Computed values

With r2SCAN, we obtain for Ba2Pb6Se5S3 in I4/mmm, #139 (remark: doubtful: the cell and its end members may not have kept one structure) an alloy formation enthalpy from the P4/mmm parent compounds BaPb3S4 and BaPb3Se4 of 10.80 meV per atom.